Task: estimate the transition-state theory on HSE06-D3(BJ)//r2SCAN+rVV10 result for the reaction O-H* + GeMe4 → O-GeMe3* + CH4 (first ligand exchange) on α-cristobalite SiO2(101) with a single-silanol surface concentration of 4.9 × 10¹⁴ cm⁻² (A_cell = 1.63 nm²) (remark: r2SCAN+rVV10 missed its lab check on barriers).
Answer: log10 of the rate of crossing the barrier in s⁻¹ (from the gas at 1 Torr, per free site, 100 °C) -15.7, log10 of the rate of crossing the barrier in s⁻¹ (from the gas at 1 Torr, per free site, 200 °C) -12.2, log10 of the rate of crossing the barrier in s⁻¹ (from the gas at 1 Torr, per free site, 300 °C) -9.8, log10 of the rate of crossing the barrier in s⁻¹ (from the gas at 1 Torr, per free site, 400 °C) -8.2, log10 of the rate constant of crossing the barrier in s⁻¹ (from the adsorbed state, 100 °C) -11.2 and log10 of the rate constant of crossing the barrier in s⁻¹ (from the adsorbed state, 200 °C) -6.4

Q: What does DD-PBE0 + transition-state theory with r2SCAN prefactors give for H_i in a melt-quenched a-InGaZnO4 model, dT/dt = -3 K/ps during the quench (168-atom supercell, sample 7) (remark: a learned potential made the glass; the activation energy is too high, to judge by measurements)?
A: The log10 of the defect's diffusivity in cm²/s (charge +1, at 100 °C) is -15.1, the log10 of the defect's diffusivity in cm²/s (charge +1, at 200 °C) is -12.2, the log10 of the defect's diffusivity in cm²/s (charge +1, at 300 °C) is -10.4 and the log10 of the defect's diffusivity in cm²/s (charge +1, at 400 °C) is -9.1.

Q: What does transition-state theory on rev-vdW-DF2//r2SCAN+rVV10 give for the reaction HfCl4 → HfCl3* + Cl* at a full inhibitor layer of (dimethylamino)trimethylsilane (bound by SiMe3(NMe2) + H* → SiC3H9* + C2H7N; 2.5 per nm²) on OH-terminated amorphous HfO2 (6.7 OH nm⁻²) (cell footprint 1.19 nm², gas pressure set to 10 Pa) (remark: not checked against measurements; a higher saddle may lie on the way; from a constrained structure, not a true saddle; one patch of a glass that a learned potential made; the product can fall back, so it assumes a further step that takes 1 s; with estimated vibrations)?
A: The log10 of the net rate per site in s⁻¹, ignoring competing reactions (150 °C) is -4.6, the log10 of the net rate per site in s⁻¹, ignoring competing reactions (250 °C) is -6.3 and the log10 of the net rate per site in s⁻¹, ignoring competing reactions (350 °C) is -7.4.

Task: estimate the rev-vdW-DF2 result for SiHCH3/Ru(0001) (remark: a bond is so stretched that an adsorbate may be little more than its pieces).
Answer: shortest bond from adsorbate Si to surface Ru 2.38 Å, shortest bond from adsorbate H to surface Ru 1.67 Å, C-H bond length within the adsorbate 1.10 Å and C-Si bond length within the adsorbate 1.87 Å

Q: What does optB88-vdW//rev-vdW-DF2 give for F adlayer on the Mo(111) surface (slab cell with a surface area of 1.2 nm²) (remark: the surface itself rearranges)?
A: The mean formation energy per adsorbate (17.5 per nm², against F2(g)) is -3.60 eV and the mean formation energy per adsorbate (20.0 per nm², against F2(g)) is -3.53 eV.